compound, space group, functional, remark, result
Mg4Ni6Ge2AsO16, R-3m, r²SCAN+U, the magnetic order is undecided, largest site-resolved magnetic moment 1.63 μ_B; μ0M 0.45 T; absolute spin polarisation at the Fermi level 87 %; min(E_non-FM) − EFM 0.0 meV per magnetic atom
rock-salt InP, Fm-3m, DFT-r2SCAN, -, "phonon-limited resistivity at 300 K along the most conductive direction (r2SCAN, with any spin-orbit correction) 40.39 μΩ-cm; phonon-limited resistivity–density product at 300 K 235.7 μΩ cm g/cm³"
La5Y2Ga7O21, R3, "r²SCAN, of the electrons alone, at long wavelengths", -, real part of the refractive index 2.126; double refraction 0.059
CdSn2I6, C2/m, r²SCAN+rVV10, -, ρ 5.63 g/cm3; decomposition energy (negative if stable) 9 meV/atom; cohesive energy 2.46 eV atom⁻¹